{"compound": "MnNb", "space_group": "Cmmm", "method": "PBE", "N(EF) [states/eV per atom]": 1.172, "mean Fermi velocity ⟨vF⟩ [10⁵ m/s]": 3.787, "spin polarization near EF [%]": 42.24, "polycrystalline shear modulus in the Voigt-Reuss-Hill approximation [GPa]": 65.66, "modulus of elasticity (Hill average) [GPa]": 175.7, "maximum local spin moment [μB]": 0.968}
{"compound": "AlTiBi2O6", "space_group": "P4/mmm", "system": "pressurized to 9 GPa", "method": "PBE+U", "N(EF) [states/eV per atom]": 0.306}
{"compound": "antiperovskite NiFe3N", "system": "+1.5% [110] uniaxial strain, lateral dimensions fixed", "method": "PBEsol", "remark": "doubtful", "N(EF) [states/eV per atom]": 0.996}
{"compound": "Sn2CGe", "space_group": "P-4m2", "method": "PBE", "N(EF) [states/eV per atom]": 0.132}
{"compound": "Ga2ZnNi", "space_group": "P-3m1", "method": "TPSS", "N(EF) [states/eV per atom]": 0.507, "mean Fermi velocity ⟨vF⟩ [10⁵ m/s]": 7.947}
{"compound": "Pt3FeCo4", "space_group": "I4/mmm", "system": "(001) in-plane biaxial strain of +3%", "method": "PBE", "N(EF) [states/eV per atom]": 1.189, "spin polarization near EF [%]": -71.83, "maximum local spin moment [μB]": 2.997, "⟨σ∥⟩ (tension positive) [GPa]": 6.436}
{"compound": "VWS2Te2", "space_group": "P3m1", "method": "PBE+D3(BJ)", "N(EF) [states/eV per atom]": 0.290, "spin polarization near EF [%]": -52.09, "maximum local spin moment [μB]": 0.582}